{"compound": "Ag9Au", "space_group": "P4/mmm", "method": "PET-OMat-S (machine-learned potential)", "formation energy per atom [eV per atom]": -0.02}
{"compound": "Cr2Mo3VW2", "space_group": "I4mm", "method": "MACE-MPA-0 (machine-learned potential)", "formation energy per atom [eV per atom]": -0.01}
{"compound": "TiAu3", "space_group": "Pm-3m", "method": "DFT-PBEsol", "formation energy per atom [eV per atom]": -0.13}
{"compound": "Mg2Se3Sn2Te", "space_group": "Cm", "method": "WC", "remark": "doubtful: it includes the strain energy of another functional's geometry", "formation energy per atom [eV per atom]": -0.73}
{"compound": "CdGe2SeTe2", "space_group": "P3m1", "method": "PET-OMat-S (machine-learned potential)", "remark": "doubtful: it includes the strain energy of another functional's geometry", "formation energy per atom [eV per atom]": -0.20}
{"compound": "CuPt2Zr", "space_group": "I4/mmm", "method": "AM05", "remark": "doubtful: it includes the strain energy of another functional's geometry", "formation energy per atom [eV per atom]": -0.81}
{"compound": "Ni2PdSc6Zn3", "space_group": "Cmmm", "method": "BEEF-vdW", "formation energy per atom [eV per atom]": -0.50}
{"compound": "Mo3GeSi2", "space_group": "P4/mmm", "method": "DFT (r2SCAN)", "formation energy per atom [eV per atom]": 0.04}
{"compound": "Br2CdF2Rb2", "space_group": "I4/mmm", "method": "BEEF-vdW", "formation energy per atom [eV per atom]": -2.15}
{"compound": "LaZn2InGe", "space_group": "Imm2", "method": "DFT (r2SCAN)", "formation energy per atom [eV per atom]": -0.48}
{"compound": "HgMg2SeTe2", "space_group": "Cm", "method": "AM05", "remark": "doubtful: it includes the strain energy of another functional's geometry", "formation energy per atom [eV per atom]": -0.68}
{"compound": "PdPt7", "space_group": "Fm-3m", "method": "rMS-RPBEl", "formation energy per atom [eV per atom]": -0.02}